| crystal | case | method | remark | oxygen-17 quadrupolar coupling C_Q [MHz] |
|---|---|---|---|---|
| InGaZnO4 (amorphous) | O atom (bonded to 2 In and 1 Ga; 3.01 Å from the defect) at an O vacancy holding one H (charge +1; as H on metal; the missing O was bonded to 3 In and 1 Ga; nearest metals In at 2.2 Å, Ga at 2.3 Å, In at 2.3 Å, In at 2.7 Å and Ga at 3.6 Å) | LAK on r2SCAN geometries | such values missed their lab check; a learned potential made the glass | 3.61 |